GGA-PBEsol gives a sheet of HfTi2Se6 (+1.2% uniaxial strain in its plane, at right angles to a shortest lattice vector) an average nearest-neighbor distance of 2.561 Å, a z<sub>max</sub> − z<sub>min</sub> of the atomic positions of 3.110 Å, a shortest Hf–neighbor distance in the first coordination shell of 2.628 Å, a longest Hf bond length in the first coordination shell of 2.637 Å and an in-plane transverse strain of -0.310 %. rigid-ion Morse (force field) gives ordered Mg<sub>0.375</sub>Zn<sub>0.625</sub>O (Amm2, no. 38) an energy difference ΔE with respect to the C2 ordered configuration of 0.254 meV/atom. SevenNet-l3i5 (machine-learned potential) gives alpha-cobalt (ε<sub>biax</sub> = -4.5% in the (0001) plane, all other strains zero) (remark: without LO-TO splitting) an ω<sub>max</sub>(Γ) of 329 cm^-1. PBE+U predicts that CsVMoO<sub>6</sub> (Imma, no. 74) has a magnetic moment per atom of 0.00 Bohr magnetons per atom. GGA-PBEsol gives PbSiCSn (Cm, no. 8) (at a pressure of 1.5 GPa) a b of 3.205 Å, an average nearest-neighbor distance of 2.255 Å, a shortest C–neighbor distance in the first coordination shell of 1.857 Å and a longest C bond length in the first coordination shell of 1.889 Å. r2SCAN+D3(BJ) predicts that trigonal Mo3 Re1 S5 Se3 (No. 156) (uniaxially strained by +2.4% along [11-20]) has an atomic volume of 18.9 Å³/atom. GGA-PBE gives ordered In<sub>0.4</sub>Ga<sub>0.4</sub>Al<sub>0.2</sub>Sb (Imm2, no. 44) (remark: without LO-TO splitting) an ω<sub>max</sub>(Γ) of 289 cm^-1. GGA-PBEsol predicts that CoAl<sub>3</sub> (Pm-3m, no. 221) (under uniaxial strain of -2.4% in the [111] direction) has a lowest optical-branch frequency at the BZ center (negative for an imaginary mode) of 141.8 cm^-1.